Calculations on an ordered monolayer of the sulfonic acid C12H26O3S (R-SO3H → RSO3* + ½ H2, R = dodecyl) on bare W(110) (4.04 molecules per nm², 2 per cell) with optB88-vdW on rev-vdW-DF2 geometries (remark: not checked against measurements; noisy by about 0.05 eV) yield a work function Φ of the uncoated substrate of 5.07 eV.
Calculations on the extrinsic stacking fault on (111) in BeTe in F-43m with LDA on r2SCAN geometries (remark: not checked against measurements) yield a fault energy per unit area of 11.0 mJ/m².
Calculations on the reaction Si-O + H2 → Si-H + H-O of one molecule with one Si-O bond in SiO$_2$ (amorphous) (for one 1.65 Å Si–O bond chosen for its low-energy transition state, attacked Si coordinated by 4 O, leaving O by 2 Si, Si–O–Si angle 157°) with r2SCAN on r2SCAN+rVV10 geometries (remark: not checked against measurements; a learned potential made the glass) yield an encounter complex energy relative to the infinitely separated molecule and glass of 0.18 eV.
Calculations on the gas-phase ligand exchange MoF6 + BH3 → MoHF5 + BH2F with transition-state theory with Eckart tunneling on PW6B95-D3(BJ)//ωB97X-D3(BJ) (remark: not checked against measurements) yield a log10(k$_∞$/cm³ molecule⁻¹ s⁻¹) at 100 °C of -15.4, a log10(k$_∞$/cm³ molecule⁻¹ s⁻¹) at 200 °C of -14.7, a log10(k$_∞$/cm³ molecule⁻¹ s⁻¹) at 300 °C of -14.3 and a log10(k$_∞$/cm³ molecule⁻¹ s⁻¹) at 400 °C of -13.9.